| formula | symmetry | system | functional | remark | rigid ΔW_sep per Al atom (doped minus pure crystal) [eV] | critical stress σ_c for rigid cleavage, estimated at the r²SCAN peak-stress opening [GPa] | relative change in peak traction compared with the pure crystal, estimated at the r2SCAN peak opening [%] |
|---|---|---|---|---|---|---|---|
| MoSi2 | #139 | decohesion at a (001) layer of aluminum atoms substituting for silicon, C11b structure, Al sheet of 2.44 nm⁻² or 1 per 4 primitive surface cells, uncharged cell, fracture plane between atomic layers spaced 1.33 Å, Si outermost on each face | RPBE on rescaled r²SCAN geometries | not checked against measurements | -0.10 | 30.5 | -5.1 |